r2SCAN predicts that RbAgZrTeS2 [P21/m] has a net magnetization of 0.00 μB per atom.